First-principles data

| Compound | System | Method | Remark | Result |
|---|---|---|---|---|
| CH2CN adsorbed on Al-terminated RuAl(100) | - | optB88-vdW//rev-vdW-DF2 | the same calculation in rev-vdW-DF2 missed its lab check | ΔE_form with CH4, NH3 and H2 gases as the energy reference 1.99 eV |
| InGaZnO4 (amorphous, quench rate = 3 K/ps) | O atom (bonded to 3 Ga; 3.94 Å from the defect) at interstitial H (charge +1; as a hydroxyl; nearest metals Ga at 2.3 Å, Zn at 2.4 Å, Zn at 2.5 Å, Ga at 2.6 Å and Zn at 3.2 Å) | DFT-r2SCAN | such values missed their lab check; a learned potential made the glass | oxygen-17 quadrupolar coupling C_Q 5.13 MHz; EFG tensor asymmetry 0.24 |